Computed values

At the r2SCAN meta-GGA level, the (11-20) face of CsReF6 [R-3, #148] (8.0 Å slab) shows a largest local spin magnetic moment μ_spin of 1.091 Bohr magnetons.
At the GGA-PBEsol level, KFeSSe [P2, #3] (remark: doubtful: it relaxed to a cell whose proportions differ from the given one's by over 8%) shows a largest local spin magnetic moment μ_spin of 2.560 Bohr magnetons.
According to r2SCAN+rVV10, the (10-11) face of PbMn2Cl6 [P-31m, #162] (12.4 Å slab) has a largest local spin magnetic moment μ_spin of 4.553 Bohr magnetons.
At the r2SCAN meta-GGA level, NiBF5 [C2/c] (remark: not the ground state) shows a largest local spin magnetic moment μ_spin of 1.767 Bohr magnetons.
At the r2SCAN+D4 level, CuSeO4 [P-1, #2] shows a largest local spin magnetic moment μ_spin of 0.707 Bohr magnetons. In the lab, CuSeO4 (Pnma) shows an ordered moment of 0.9 μB (for Cu, 7.2 K).
According to r2SCAN meta-GGA, La6Ni2In2SbS13 [P3] (remark: not the ground state) has a largest local spin magnetic moment μ_spin of 1.415 Bohr magnetons.
At the r2SCAN+rVV10 level, Cd4MnSe4Te [I-4] shows a largest local spin magnetic moment μ_spin of 4.486 Bohr magnetons.
According to HISS, Ti4RhCo [P4/mmm, #123] (remark: doubtful) has a largest local spin magnetic moment μ_spin of 1.619 Bohr magnetons.
According to r2SCAN meta-GGA, the (11-20) face of La2RuAlO6 [R-3, #148] (8.3 Å slab) has a largest local spin magnetic moment μ_spin of 0.655 Bohr magnetons.
According to r2SCAN meta-GGA, the (0001) face of NpCl3 [P6_3/m, #176] (6.3 Å slab) has a largest local spin magnetic moment μ_spin of 3.972 Bohr magnetons.
According to GGA-PBEsol, the (1 0 0) face of FeAsO4 [Pmn2_1, #31] (5.8 Å slab) (remark: not the ground state) has a largest local spin magnetic moment μ_spin of 3.899 Bohr magnetons.
At the SCAN0 level, a substitutional Li impurity at the W site in tungstenite (WS2) [P6_3/mmc, #194] (on 1 of 8 sublattice sites) shows a largest local spin magnetic moment μ_spin of 0.106 Bohr magnetons.